Computed values

Calculations on zinc-blende CdS (F-43m) with HSE06 yield a calculated minimum direct energy gap of 2.10 eV, a calculated band gap including spin-orbit coupling of 2.07 eV, a crystal density of 4.70 g/cm3 and a decomposition energy (negative if stable) of -429 meV per atom. As measured, CdS (F-43m) has a band gap of 2.5 eV (β, zincblende), a band gap of 2.4 eV (sphalerite) and a density of 4.82 g/cm³ (cubic).